interstitial H in amorphous In-Hf-Zn-O with an In:Hf:Zn atomic ratio of 3:1:2 (independent structural model 3 with 145 atoms) was studied in r²SCAN + transition-state theory (remark: a learned potential made the glass; the activation energy is too high, to judge by measurements on In-Ga-Zn oxides), where its log10(D [cm²/s]) (q = +1, T = 100 °C) equals -17.9, its log10(D [cm²/s]) (q = +1, T = 200 °C) equals -14.5, its log10(D [cm²/s]) (q = +1, T = 300 °C) equals -12.3 and its log10(D [cm²/s]) (q = +1, T = 400 °C) equals -10.8. interstitial H in amorphous In-Mg oxide (In:Mg = 5:1) (145-atom sample no. 5) was studied in HSE06 + transition-state theory with r²SCAN prefactors (remark: a learned potential made the glass; the activation energy is too high, to judge by measurements on In-Ga-Zn oxides), where its log10(D [cm²/s]) (q = +1, T = 100 °C) equals -14.8, its log10(D [cm²/s]) (q = +1, T = 200 °C) equals -12.2, its log10(D [cm²/s]) (q = +1, T = 300 °C) equals -10.5 and its log10(D [cm²/s]) (q = +1, T = 400 °C) equals -9.4. O-vacancy defect in a-In-Ga-Zn-O of metal composition In:Ga:Zn = 1:3:6 (atomic) (independent structural model 8 with 154 atoms) was studied in HISS + transition-state theory with r²SCAN prefactors (remark: a learned potential made the glass; not checked against measurements), where its log10(D [cm²/s]) (q = +2, T = 100 °C) equals -15.5, its log10(D [cm²/s]) (q = +2, T = 200 °C) equals -12.5, its log10(D [cm²/s]) (q = +2, T = 300 °C) equals -10.7 and its log10(D [cm²/s]) (q = +2, T = 400 °C) equals -9.4. Within HISS + transition-state theory with r²SCAN prefactors, interstitial H in amorphous In-Ga-Zn-O with an In:Ga:Zn atomic ratio of 4:1:1 (independent structural model 2 with 174 atoms) (remark: a learned potential made the glass; the activation energy is too high, to judge by measurements) is found to have a log10(D [cm²/s]) (q = +1, T = 100 °C) of -20.0, a log10(D [cm²/s]) (q = +1, T = 200 °C) of -16.1, a log10(D [cm²/s]) (q = +1, T = 300 °C) of -13.6 and a log10(D [cm²/s]) (q = +1, T = 400 °C) of -11.8. H_i in a-InGaZnO4 (independent structural model 1 with 168 atoms) was studied in HSE06 + transition-state theory with r²SCAN prefactors (remark: a learned potential made the glass; the activation energy is too high, to judge by measurements), where its log10(D [cm²/s]) (q = +1, T = 100 °C) equals -17.7 and its log10(D [cm²/s]) (q = +1, T = 200 °C) equals -14.1. Within HSE06 (relaxed in HSE06) + transition-state theory with r²SCAN prefactors, amorphous indium tin oxide (In:Sn = 9:1 in atomic ratio) with interstitial hydrogen (independent structural model 1 with 153 atoms) (remark: a learned potential made the glass; the activation energy is too high, to judge by measurements on In-Ga-Zn oxides) is found to have a log10(D [cm²/s]) (q = +1, T = 100 °C) of -17.9, a log10(D [cm²/s]) (q = +1, T = 200 °C) of -14.2, a log10(D [cm²/s]) (q = +1, T = 300 °C) of -11.7 and a log10(D [cm²/s]) (q = +1, T = 400 °C) of -10.1. interstitial H in amorphous In-Sn-Zn-O with an In:Sn:Zn atomic ratio of 4:1:1 (independent structural model 3 with 150 atoms) was studied in DD-PBE0 + transition-state theory with r²SCAN prefactors (remark: a learned potential made the glass; the activation energy is too high, to judge by measurements on In-Ga-Zn oxides), where its log10(D [cm²/s]) (q = +1, T = 100 °C) equals -17.5, its log10(D [cm²/s]) (q = +1, T = 200 °C) equals -13.9, its log10(D [cm²/s]) (q = +1, T = 300 °C) equals -11.7 and its log10(D [cm²/s]) (q = +1, T = 400 °C) equals -10.1.